{"formula": "HfZrO4", "sg": "Pc", "case": "N on O's site next to Sr on Hf's site, polar orthorhombic phase, Hf and Zr in alternate (001) planes, charge +1, on the O site with 2 Hf at 2.04 to 2.13 Å and 1 Zr at 2.17 Å", "xc": "r²SCAN", "remark": "such values missed their lab check", "initial-state O 1s binding-energy shift from the perfect crystal (one atom 4.3 Å from the defect's centre) [eV]": 0.44, "initial-state O 1s binding-energy shift from the perfect crystal (one atom 4.9 Å from the defect's centre) [eV]": 0.36}
{"formula": "monoclinic ZrO₂", "case": "substitutional Al on the Zr site adjacent to substitutional Ge on the Zr site (AlZr–GeZr), q = -3", "xc": "r²SCAN", "remark": "such values missed their lab check", "initial-state O 1s binding-energy shift from the perfect crystal (one atom 3.1 Å from the defect's centre) [eV]": -0.36, "initial-state O 1s binding-energy shift from the perfect crystal (one atom 3.2 Å from the defect's centre) [eV]": -1.15, "initial-state O 1s binding-energy shift from the perfect crystal (one atom 3.3 Å from the defect's centre, the lower in value of 2 sorts there) [eV]": -0.75, "initial-state O 1s binding-energy shift from the perfect crystal (one atom 3.3 Å from the defect's centre, the higher in value of 2 sorts there) [eV]": -0.69, "initial-state O 1s binding-energy shift from the perfect crystal (one atom 3.8 Å from the defect's centre) [eV]": -0.49, "initial-state O 1s binding-energy shift from the perfect crystal (one atom 4.2 Å from the defect's centre) [eV]": -0.89}
{"formula": "monoclinic HfO₂", "case": "substitutional Lu on the Hf site adjacent to substitutional Sn on the Hf site (LuHf–SnHf), q = -1", "xc": "r²SCAN", "remark": "such values missed their lab check", "initial-state O 1s binding-energy shift from the perfect crystal (one atom 4.2 Å from the defect's centre) [eV]": -0.42}